Task: estimate the GGA-PBEsol result for In4SiGe3P4 in Cm (remark: doubtful: the gap is so narrow that the bands may be inverted).
Answer: electron effective mass 0.04 m₀

Q: What does r²SCAN give for Co3Ni in Pm-3m?
A: The density of states N(E) averaged over approximately EF ± 0.2 eV is 0.756 states/eV per atom, the mean Fermi velocity ⟨vF⟩ is 3.805 10⁵ m/s, the spin polarization ratio near the Fermi energy is -66.69 % and the highest spin magnetic moment among all atomic sites is 1.966 μB.

Q: What does LDA give for Mg4TeSe3 in Pm-3m (+2% biaxial strain in (111), no Poisson relaxation)?
A: The calculated energy band gap is 0.9 eV.

Q: What does r²SCAN give for Mg2Si2P3Sb in C2?
A: The direction-averaged hole mass mh (harmonic mean) is 0.320 m₀.